Relaxed structures from a DFT study of As on B's site next to C on As's site in BAs (F-43m)

They can include metastable forms and reference structures, such as a clean host or a free molecule. Learned potentials proposed many of the starting structures, and made any amorphous part.

A periodic cell (As128B127C, charge -1), relaxed in HSE06:
256
Lattice="-9.5425 9.5425 9.5425 9.5425 -9.5425 9.5425 9.5425 9.5425 -9.5425" pbc="T T T"
As 8.216 8.252 -8.216
B 7.118 9.555 -7.118
As 5.939 8.349 -5.94
B 7.152 7.15 -4.767
B 4.752 9.54 -4.753
As 13.116 3.584 -3.586
As 5.957 5.956 -3.574
As 10.732 5.964 -3.582
As 3.567 8.348 -3.568
As 8.348 8.347 -3.579
As 5.963 10.731 -3.574
As 3.587 13.105 -3.588
B 2.381 4.764 -2.382
B 7.144 4.756 -2.383
B 11.924 4.775 -2.389
B 4.767 7.154 -2.382
B 9.539 7.154 -2.386
B 2.379 9.541 -2.379
B 7.158 9.539 -2.385
B 4.775 11.921 -2.386
B 2.406 14.292 -2.407
As 8.348 1.19 -1.192
As 1.19 3.567 -1.191
As 5.944 3.555 -1.191
As 10.734 3.578 -1.195
As 3.578 5.96 -1.19
As 8.343 5.957 -1.193
As 1.189 8.349 -1.19
As 5.964 8.347 -1.192
As 3.577 10.734 -1.191
As 1.197 13.125 -1.198
B 4.769 0.001 0.001
B 9.542 0 0
B 14.314 -0.001 0
B 2.412 2.402 0.008
B 7.154 2.383 0.002
B 11.927 2.384 -0.003
B 0 4.77 0
B 4.783 4.779 0.003
B 9.541 4.77 0
B 2.388 7.156 0.003
B 7.161 7.159 0.001
B -0.001 9.543 0
B 4.772 9.542 0.001
B 2.384 11.93 -0.003
B -0.001 14.316 0.001
As 1.193 15.568 1.114
As 8.348 -1.192 1.191
As 5.962 1.189 1.189
As 10.734 1.191 1.191
As 15.496 1.198 1.199
As -1.199 3.589 1.199
As 3.596 3.591 1.194
As 8.349 3.578 1.194
As 13.116 3.579 1.188
As 1.195 5.963 1.194
As 5.973 5.968 1.196
As 10.733 5.965 1.192
As 3.585 8.349 1.199
As -1.192 8.35 1.191
As 8.352 8.35 1.194
As 1.191 10.737 1.191
As 5.963 10.736 1.193
As -1.19 13.123 1.189
As 3.576 13.131 1.182
As 1.29 1.326 1.327
B 2.376 14.353 2.342
B 2.412 0.008 2.402
B 7.154 0.002 2.383
B 11.927 -0.003 2.384
B -0.013 2.424 2.424
B 4.779 2.388 2.388
B 9.543 2.383 2.383
B 14.306 2.387 2.387
B -2.387 4.778 2.387
B 2.391 4.776 2.39
B 7.164 4.777 2.392
B 11.928 4.766 2.379
B 0.003 7.157 2.384
B 4.786 7.159 2.398
B 9.545 7.158 2.388
B -2.384 9.541 2.383
B 2.383 9.544 2.382
B 7.159 9.545 2.388
B -0.003 11.93 2.383
B 4.765 11.934 2.379
B -2.388 14.305 2.388
B -0.008 16.672 2.402
As 13.116 -3.586 3.585
As 1.19 -1.191 3.568
As 5.944 -1.191 3.555
As 10.734 -1.195 3.578
As -1.199 1.198 3.589
As 3.596 1.193 3.591
As 8.349 1.193 3.579
As 13.116 1.188 3.579
As -3.577 3.576 3.576
As 1.193 3.603 3.603
As 5.97 3.582 3.582
As 10.736 3.575 3.575
As -1.189 5.968 3.579
As 3.586 5.968 3.585
As 8.36 5.966 3.588
As -3.576 8.348 3.575
As 1.194 8.351 3.578
As 5.987 8.351 3.598
As -1.194 10.735 3.579
As 3.574 10.738 3.569
As -3.582 13.114 3.582
As 1.191 13.14 3.556
As -1.194 15.488 3.591
B 2.381 -2.382 4.764
B 7.144 -2.383 4.756
B 11.924 -2.389 4.775
B 0 -0.001 4.77
B 4.782 0.003 4.779
B 9.541 -0.001 4.77
B -2.387 2.387 4.778
B 2.391 2.389 4.776
B 7.164 2.392 4.777
B 11.928 2.379 4.767
B -4.766 4.765 4.765
B 0.001 4.789 4.79
B 4.783 4.778 4.778
B 9.555 4.769 4.769
B -2.379 7.156 4.767
B 2.388 7.16 4.775
B 7.2 7.166 4.811
B -4.77 9.529 4.769
B 0 9.543 4.77
B 4.763 9.545 4.76
B -2.393 11.921 4.777
B 2.383 11.94 4.756
B -4.779 14.301 4.778
B -0.003 14.302 4.779
As 5.951 10.736 5.946
As 5.957 -3.574 5.956
As 10.732 -3.582 5.964
As 3.578 -1.19 5.961
As 8.343 -1.193 5.957
As 1.195 1.193 5.964
As 5.973 1.196 5.968
As 10.733 1.192 5.965
As -1.189 3.579 5.969
As 3.586 3.584 5.968
As 8.36 3.588 5.967
As -3.563 5.955 5.955
As 1.194 5.975 5.975
As 5.983 5.973 5.973
As 10.768 5.953 5.953
As -5.954 8.316 5.953
As 8.428 8.349 6.026
As -1.192 8.351 5.965
As 3.582 8.352 5.964
As -3.589 10.724 5.967
As 1.193 10.741 5.958
As -5.974 13.101 5.973
As -1.196 13.111 5.968
B -4.751 7.136 7.136
B 7.14 9.55 7.13
B 7.152 -4.767 7.151
B 4.767 -2.383 7.154
B 9.539 -2.387 7.154
B 2.388 0.003 7.156
B 7.161 0.001 7.159
B 0.003 2.384 7.157
B 4.786 2.397 7.16
B 9.545 2.388 7.158
B -2.379 4.766 7.157
B 2.388 4.775 7.16
B 7.2 4.811 7.166
B 0 7.163 7.163
B 4.778 7.16 7.161
B -2.388 9.539 7.158
B 2.386 9.545 7.154
B -4.811 11.884 7.166
B -0.002 11.924 7.159
B 4.766 11.932 7.151
B 9.838 7.253 7.253
B -7.253 9.246 7.253
C -8.046 8.045 8.045
As 8.216 -8.216 8.252
As 5.939 -5.94 8.349
As 3.567 -3.568 8.348
As 8.348 -3.579 8.347
As 1.189 -1.19 8.349
As 5.964 -1.192 8.348
As 3.585 1.199 8.349
As -3.575 3.575 8.348
As -5.954 5.953 8.317
As 8.428 6.025 8.349
As -3.583 8.344 8.345
As -6.026 10.656 8.349
As 3.578 10.736 8.347
As -1.192 1.191 8.351
As 8.352 1.194 8.351
As 1.194 3.578 8.351
As 5.987 3.598 8.352
As -1.192 5.965 8.351
As 3.582 5.964 8.352
As 1.193 8.352 8.353
As 5.975 8.351 8.352
B -7.253 7.252 9.247
As -9.289 9.288 9.288
B 4.752 -4.753 9.541
B 2.379 -2.38 9.542
B 7.158 -2.385 9.539
B -0.001 0 9.543
B 4.772 0 9.542
B -2.384 2.383 9.541
B 2.383 2.381 9.544
B 7.159 2.387 9.545
B -4.77 4.769 9.529
B 0 4.77 9.543
B 4.763 4.759 9.546
B -2.388 7.158 9.54
B 2.386 7.154 9.545
B 7.118 -7.119 9.555
B 7.14 7.13 9.55
As 5.963 -3.574 10.731
As 3.577 -1.192 10.735
As 1.191 1.19 10.737
As 5.963 1.193 10.736
As -1.194 3.578 10.736
As 3.574 3.569 10.738
As 5.951 5.945 10.736
As -3.589 5.966 10.724
As 1.193 5.957 10.741
As -6.026 8.349 10.656
As 3.579 8.347 10.736
B 4.775 -2.386 11.921
B 2.384 -0.003 11.93
B -0.003 2.383 11.93
B 4.765 2.378 11.935
B -2.393 4.777 11.921
B 2.383 4.756 11.94
B -4.811 7.166 11.884
B -0.002 7.159 11.924
B 4.766 7.15 11.932
As 3.587 -3.588 13.105
As 1.197 -1.198 13.125
As -1.19 1.189 13.123
As 3.576 1.181 13.131
As -3.582 3.582 13.114
As 1.191 3.555 13.141
As -5.974 5.973 13.101
As -1.196 5.968 13.111
B 2.406 -2.407 14.293
B -0.001 0.001 14.316
B -2.388 2.388 14.305
B -4.779 4.778 14.302
B -0.003 4.779 14.302
B 2.376 2.341 14.354
As -1.194 3.591 15.488
As 1.193 1.114 15.568
B -0.008 2.402 16.673

A periodic cell (As128B127C, charge -1), relaxed in DD-r2SCAN (10.7% exact exchange):
256
Lattice="-9.5469 9.5469 9.5469 9.5469 -9.5469 9.5469 9.5469 9.5469 -9.5469" pbc="T T T"
As 8.218 8.255 -8.219
B 7.121 9.559 -7.121
As 5.941 8.352 -5.942
B 7.155 7.153 -4.769
B 4.754 9.544 -4.755
As 5.96 5.958 -3.576
As 10.737 5.966 -3.584
As 3.569 8.351 -3.569
As 8.352 8.35 -3.58
As 5.965 10.735 -3.575
As 3.589 13.11 -3.59
B 2.382 4.766 -2.383
B 7.148 4.758 -2.384
B 11.93 4.776 -2.39
B 4.769 7.157 -2.383
B 9.544 7.157 -2.388
B 2.38 9.545 -2.381
B 7.161 9.543 -2.386
B 4.778 11.926 -2.387
B 2.408 14.298 -2.409
As 1.191 3.569 -1.191
As 5.947 3.557 -1.192
As 10.738 3.579 -1.196
As 3.579 5.963 -1.191
As 8.347 5.96 -1.194
As 1.19 8.353 -1.191
As 5.967 8.351 -1.192
As 3.579 10.739 -1.192
As 1.198 13.13 -1.198
B 4.771 0.001 0.001
B 9.546 0 0
B 14.321 -0.001 -0.001
B 2.413 2.403 0.008
B 7.158 2.384 0.002
B 11.933 2.384 -0.003
B 0 4.772 -0.001
B 4.785 4.781 0.003
B 9.546 4.772 0
B 2.389 7.159 0.003
B 7.164 7.161 0.001
B -0.001 9.547 0
B 4.774 9.546 0.001
B 2.385 11.935 -0.003
B -0.002 14.322 0.001
As 1.193 15.574 1.115
As 5.965 1.189 1.19
As 10.739 1.191 1.192
As 15.502 1.199 1.199
As -1.2 3.591 1.199
As 3.598 3.592 1.194
As 8.353 3.58 1.194
As 13.122 3.58 1.189
As 1.196 5.966 1.194
As 5.976 5.97 1.196
As 10.738 5.967 1.192
As -1.192 8.354 1.192
As 3.586 8.353 1.199
As 8.355 8.354 1.195
As 1.192 10.741 1.191
As 5.966 10.741 1.193
As -1.191 13.128 1.19
As 3.577 13.136 1.182
As 1.29 1.328 1.328
B 2.377 14.359 2.343
B 2.413 0.008 2.403
B 7.158 0.002 2.384
B 11.933 -0.004 2.385
B -0.013 2.425 2.426
B 4.782 2.388 2.389
B 9.548 2.384 2.384
B 14.313 2.388 2.388
B -2.389 4.78 2.388
B 2.393 4.778 2.391
B 7.167 4.779 2.393
B 11.934 4.768 2.38
B 0.003 7.16 2.385
B 4.788 7.162 2.398
B 9.55 7.161 2.389
B -2.385 9.545 2.384
B 2.384 9.548 2.383
B 7.162 9.549 2.388
B -0.003 11.935 2.384
B 4.767 11.94 2.379
B -2.39 14.311 2.389
B -0.009 16.68 2.403
As 1.191 -1.192 3.569
As 5.947 -1.192 3.557
As 10.738 -1.196 3.58
As -1.2 1.199 3.591
As 3.598 1.194 3.593
As 8.353 1.194 3.58
As 13.122 1.188 3.581
As -3.579 3.577 3.578
As 1.194 3.604 3.605
As 5.973 3.583 3.584
As 10.741 3.576 3.576
As -1.189 5.971 3.581
As 3.587 5.971 3.586
As 8.364 5.969 3.59
As -3.577 8.352 3.576
As 1.195 8.354 3.58
As 5.989 8.355 3.599
As -1.195 10.74 3.58
As 3.575 10.743 3.571
As -3.584 13.12 3.584
As 1.191 13.146 3.557
As -1.195 15.494 3.593
B 2.382 -2.384 4.766
B 7.148 -2.385 4.759
B 11.93 -2.39 4.777
B 0 -0.001 4.773
B 4.785 0.002 4.781
B 9.546 -0.001 4.772
B -2.389 2.388 4.78
B 2.393 2.39 4.778
B 7.167 2.393 4.779
B 11.934 2.379 4.769
B -4.768 4.767 4.767
B 0.001 4.791 4.792
B 4.785 4.78 4.78
B 9.56 4.77 4.771
B -2.38 7.159 4.769
B 2.389 7.163 4.777
B 7.203 7.169 4.813
B -4.772 9.533 4.771
B 0 9.547 4.772
B 4.765 9.549 4.762
B -2.394 11.926 4.779
B 2.384 11.945 4.759
B -4.781 14.308 4.78
B -0.004 14.308 4.781
As 5.953 10.741 5.948
As 5.96 -3.576 5.959
As 10.737 -3.584 5.967
As 3.579 -1.191 5.963
As 8.347 -1.194 5.96
As 1.196 1.194 5.967
As 5.976 1.196 5.971
As 10.738 1.192 5.968
As -1.189 3.58 5.971
As 3.587 3.586 5.971
As 8.364 3.589 5.969
As -3.564 5.957 5.957
As 1.195 5.977 5.977
As 5.986 5.975 5.976
As 10.774 5.954 5.955
As -5.955 8.319 5.955
As -1.193 8.354 5.967
As 3.583 8.356 5.967
As 8.431 8.353 6.027
As -3.59 10.729 5.969
As 1.193 10.745 5.96
As -5.977 13.107 5.976
As -1.197 13.117 5.971
As 3.575 13.133 5.959
B -4.752 7.138 7.138
B 7.143 9.555 7.133
B 7.155 -4.769 7.154
B 4.769 -2.384 7.157
B 9.544 -2.388 7.157
B 2.389 0.002 7.159
B 7.164 0.001 7.162
B 0.003 2.384 7.161
B 4.788 2.398 7.163
B 9.55 2.388 7.162
B -2.38 4.768 7.16
B 2.389 4.776 7.164
B 7.203 4.812 7.169
B 0 7.166 7.166
B 4.78 7.163 7.164
B -2.39 9.543 7.162
B 2.387 9.549 7.157
B -4.813 11.889 7.169
B -0.002 11.929 7.162
B 4.768 11.937 7.154
B 9.848 7.255 7.255
B -7.256 9.245 7.255
C -8.046 8.045 8.046
As 8.218 -8.219 8.256
As -5.955 5.954 8.32
As -3.585 8.348 8.348
As 5.941 -5.943 8.353
As 3.569 -3.57 8.352
As 8.352 -3.581 8.351
As 1.19 -1.191 8.353
As 5.967 -1.193 8.351
As -1.192 1.191 8.354
As 3.586 1.199 8.353
As 8.355 1.194 8.354
As -3.577 3.576 8.352
As 1.195 3.579 8.355
As 5.989 3.599 8.355
As -1.193 5.967 8.355
As 3.583 5.966 8.356
As 8.431 6.027 8.353
As 1.193 8.356 8.356
As 5.977 8.355 8.356
As -6.028 10.661 8.353
As -1.195 10.737 8.354
As 3.58 10.741 8.351
B -7.256 7.255 9.246
As -9.304 9.303 9.304
B 4.755 -4.756 9.545
B 2.38 -2.381 9.546
B 7.161 -2.387 9.544
B -0.001 0 9.547
B 4.774 0 9.547
B -2.385 2.384 9.545
B 2.384 2.382 9.548
B 7.162 2.388 9.549
B -4.772 4.77 9.533
B 0 4.772 9.547
B 4.765 4.761 9.55
B -2.39 7.161 9.544
B 2.387 7.157 9.549
B 7.121 -7.122 9.559
B 7.143 7.133 9.555
As 5.965 -3.576 10.736
As 3.579 -1.192 10.739
As 1.192 1.19 10.742
As 5.966 1.193 10.741
As -1.195 3.58 10.74
As 3.575 3.57 10.743
As 5.953 5.947 10.741
As -3.59 5.969 10.729
As 1.193 5.96 10.746
As -6.028 8.353 10.662
As -1.195 8.354 10.738
As 3.58 8.35 10.741
B 4.778 -2.388 11.927
B 2.385 -0.004 11.936
B -0.003 2.384 11.935
B 4.767 2.379 11.94
B -2.394 4.779 11.926
B 2.384 4.758 11.945
B -4.813 7.169 11.89
B -0.002 7.161 11.929
B 4.768 7.153 11.938
As 3.589 -3.59 13.11
As 1.198 -1.199 13.131
As -1.191 1.189 13.128
As 3.577 1.182 13.137
As -3.584 3.583 13.12
As 1.191 3.557 13.146
As -5.977 5.975 13.107
As -1.197 5.97 13.117
As 3.575 5.958 13.133
B 2.408 -2.409 14.299
B -0.002 0.001 14.323
B -2.39 2.388 14.311
B -4.781 4.78 14.308
B -0.004 4.781 14.309
B 2.377 2.342 14.36
As -1.195 3.592 15.495
As 1.193 1.114 15.574
B -0.009 2.403 16.68

A periodic cell (As128B127C, charge -1), relaxed in r2SCAN:
256
Lattice="-9.5691 9.5691 9.5691 9.5691 -9.5691 9.5691 9.5691 9.5691 -9.5691" pbc="T T T"
As 8.235 8.27 -8.236
B 7.138 9.58 -7.138
As 5.955 8.371 -5.956
B 7.172 7.17 -4.78
B 4.766 9.567 -4.766
As 5.974 5.972 -3.584
As 10.762 5.98 -3.592
As 3.577 8.371 -3.578
As 8.372 8.37 -3.589
As 5.979 10.76 -3.584
As 3.597 13.141 -3.598
B 2.388 4.777 -2.389
B 7.165 4.769 -2.39
B 11.958 4.787 -2.395
B 4.781 7.173 -2.389
B 9.566 7.173 -2.393
B 2.386 9.568 -2.386
B 7.178 9.565 -2.392
B 4.789 11.954 -2.393
B 2.413 14.332 -2.414
As 1.194 3.578 -1.195
As 5.961 3.565 -1.195
As 10.763 3.587 -1.198
As 3.588 5.977 -1.194
As 8.367 5.974 -1.197
As 1.193 8.372 -1.193
As 5.981 8.37 -1.195
As 3.587 10.764 -1.195
As 1.201 13.161 -1.201
B 4.781 0.001 0.001
B 9.568 0 0
B 2.42 2.409 0.008
B 7.175 2.389 0.002
B 11.96 2.39 -0.003
B 0 4.783 -0.001
B 4.796 4.792 0.003
B 9.568 4.783 0
B 2.395 7.175 0.002
B 7.181 7.178 0.001
B -0.001 9.569 0
B 4.785 9.568 0
B 2.39 11.963 -0.003
B -0.002 14.356 0.001
As 1.196 15.61 1.118
As 5.979 1.192 1.193
As 10.764 1.194 1.194
As 15.539 1.201 1.202
As -1.202 3.599 1.202
As 3.607 3.601 1.197
As 8.372 3.588 1.197
As 13.152 3.589 1.192
As 1.198 5.98 1.197
As 5.99 5.984 1.199
As 10.763 5.981 1.195
As -1.195 8.373 1.194
As 3.594 8.372 1.202
As 8.375 8.373 1.197
As 1.195 10.766 1.194
As 5.98 10.766 1.196
As -1.193 13.158 1.193
As 3.585 13.167 1.185
As 1.298 1.333 1.333
B 2.383 14.392 2.348
B 2.42 0.008 2.409
B 7.175 0.002 2.39
B 11.96 -0.004 2.39
B -0.012 2.43 2.43
B 4.793 2.394 2.394
B 9.57 2.389 2.39
B 14.346 2.393 2.393
B -2.394 4.791 2.393
B 2.398 4.789 2.396
B 7.184 4.79 2.399
B 11.961 4.779 2.385
B 0.003 7.177 2.39
B 4.799 7.179 2.404
B 9.572 7.178 2.394
B -2.39 9.567 2.39
B 2.39 9.57 2.388
B 7.179 9.571 2.394
B -0.003 11.963 2.39
B 4.778 11.967 2.385
B -2.395 14.344 2.394
B -0.009 16.717 2.41
As 1.194 -1.195 3.578
As 5.961 -1.195 3.566
As 10.763 -1.199 3.588
As -1.202 1.201 3.599
As 3.607 1.196 3.602
As 8.372 1.196 3.588
As 13.152 1.191 3.589
As -3.587 3.586 3.586
As 1.197 3.612 3.613
As 5.987 3.591 3.592
As 10.766 3.584 3.585
As -1.192 5.985 3.589
As 3.596 5.984 3.595
As 8.384 5.983 3.598
As -3.586 8.371 3.585
As 1.198 8.374 3.588
As 6.003 8.374 3.607
As -1.198 10.765 3.588
As 3.584 10.767 3.579
As -3.593 13.15 3.592
As 1.194 13.176 3.566
As -1.198 15.53 3.602
B 2.388 -2.389 4.777
B 7.165 -2.39 4.77
B 11.958 -2.396 4.788
B 0 -0.001 4.784
B 4.796 0.002 4.793
B 9.568 -0.001 4.784
B -2.394 2.393 4.791
B 2.398 2.396 4.789
B 7.184 2.398 4.79
B 11.961 2.385 4.78
B -4.779 4.778 4.779
B 0.001 4.802 4.803
B 4.796 4.791 4.791
B 9.582 4.782 4.783
B -2.386 7.176 4.78
B 2.395 7.18 4.788
B 7.22 7.185 4.824
B -4.783 9.556 4.783
B 0 9.569 4.783
B 4.776 9.571 4.772
B -2.399 11.953 4.79
B 2.389 11.972 4.77
B -4.792 14.341 4.791
B -0.003 14.341 4.793
As 5.974 -3.585 5.973
As 10.762 -3.592 5.981
As 3.588 -1.194 5.977
As 8.367 -1.197 5.974
As 1.198 1.196 5.98
As 5.99 1.198 5.985
As 10.763 1.195 5.981
As -1.192 3.589 5.985
As 3.596 3.594 5.985
As 8.384 3.597 5.983
As -3.573 5.971 5.971
As 1.197 5.991 5.991
As 6 5.989 5.99
As 10.799 5.969 5.969
As -5.97 8.339 5.969
As -1.196 8.374 5.981
As 3.591 8.375 5.981
As 8.451 8.372 6.041
As -3.599 10.754 5.983
As 1.196 10.77 5.974
As 5.967 10.766 5.961
As -5.99 13.137 5.99
As -1.199 13.147 5.985
As 3.583 13.163 5.973
B 7.159 9.577 7.149
B 7.172 -4.78 7.17
B 4.781 -2.39 7.174
B 9.566 -2.394 7.174
B 2.395 0.002 7.176
B 7.181 0.001 7.179
B 0.003 2.39 7.177
B 4.799 2.403 7.179
B 9.572 2.394 7.178
B -2.386 4.779 7.176
B 2.395 4.787 7.18
B 7.22 4.823 7.185
B -4.764 7.155 7.155
B 0 7.182 7.183
B 4.791 7.18 7.18
B -2.395 9.565 7.178
B 2.393 9.571 7.174
B -4.824 11.917 7.185
B -0.002 11.957 7.179
B 4.779 11.965 7.17
B 9.871 7.274 7.274
B -7.275 9.266 7.274
C -8.067 8.066 8.067
As 8.235 -8.236 8.27
As -5.97 5.969 8.339
As 5.955 -5.957 8.372
As 3.577 -3.578 8.371
As 8.372 -3.589 8.37
As 1.193 -1.194 8.373
As 5.981 -1.196 8.371
As -1.195 1.194 8.374
As 3.594 1.201 8.373
As 8.375 1.197 8.374
As -3.586 3.584 8.372
As 1.198 3.587 8.374
As 6.003 3.607 8.375
As -1.196 5.981 8.374
As 3.591 5.98 8.375
As 8.451 6.041 8.372
As -3.593 8.367 8.368
As 1.196 8.375 8.376
As 5.99 8.374 8.375
As -6.042 10.686 8.372
As -1.198 10.762 8.374
As 3.588 10.765 8.37
B -7.275 7.274 9.267
As -9.332 9.33 9.331
B 7.138 -7.139 9.581
B 4.766 -4.767 9.567
B 2.386 -2.387 9.568
B 7.178 -2.392 9.566
B -0.001 0 9.569
B 4.785 0 9.569
B -2.39 2.389 9.567
B 2.39 2.387 9.57
B 7.179 2.393 9.571
B -4.783 4.782 9.556
B 0 4.783 9.57
B 4.776 4.772 9.572
B 7.159 7.148 9.577
B -2.395 7.178 9.566
B 2.393 7.173 9.571
B 4.785 9.568 9.568
As -6.042 8.372 10.687
As 5.979 -3.584 10.761
As 3.587 -1.195 10.764
As 1.195 1.193 10.767
As 5.98 1.196 10.766
As -1.198 3.588 10.765
As 3.584 3.578 10.768
As -3.599 5.983 10.754
As 1.196 5.974 10.771
As 5.967 5.961 10.766
As -1.198 8.373 10.763
As 3.588 8.37 10.766
B -4.824 7.185 11.917
B 4.789 -2.393 11.954
B 2.39 -0.004 11.964
B -0.003 2.389 11.963
B 4.778 2.384 11.968
B -2.399 4.79 11.954
B 2.389 4.769 11.973
B -0.002 7.178 11.957
B 4.779 7.17 11.965
As 3.597 -3.598 13.141
As -5.99 5.989 13.138
As -1.199 5.984 13.148
As 1.201 -1.202 13.161
As -1.193 1.192 13.159
As 3.585 1.184 13.167
As -3.593 3.591 13.15
As 1.194 3.565 13.176
As 3.583 5.972 13.164
B 2.413 -2.415 14.332
B -2.395 2.394 14.344
B -4.792 4.791 14.342
B -0.003 4.792 14.341
B -0.002 0.001 14.356
B 2.383 2.348 14.393
As -1.198 3.601 15.53
As 1.196 1.117 15.61
B -0.009 2.409 16.718
